DFT results

When H$_{2}$F$_{3}$⁻ attack on the phosphosilicate glass (PSG) model cluster Si(OH)$_{3}$-OPO(OH)$_{2}$ in water with rupture of the Si–O bond (plus 3 explicit H2O, etchant conc. 1 M, proceeding associatively) is calculated with r2SCAN-D4/SMD//B3LYP-D4 (remark: this method missed its lab check), the Gibbs free energy barrier at 25 °C (largest rise from the reactants or any preceding minimum) is 36.8 kJ mol⁻¹ and the log10(k$_{Eyring}$/s⁻¹) per bond at 25 °C with 1 mol/L etchant is 6.3. We ran ωB97M-V/C-PCM//B3LYP-D4 on the aqueous cleavage of the Ge-Ge bond of Ge(OGeH3)(GeH3)2-GeH3 (a cluster model of germanium under its native oxide) by F⁻ (3 further explicit waters, etchant at 1 mol/L, direct path with no adduct) (remark: this method missed its lab check; ωB97M-V's barriers for Ge and SiGe are far above those from measured etch rates) and found that its Gibbs free energy barrier at 25 °C (largest rise from the reactants or any preceding minimum) is 123.8 kJ mol⁻¹ and its log10(k$_{Eyring}$/s⁻¹) per bond at 25 °C with 1 mol/L etchant is -8.9.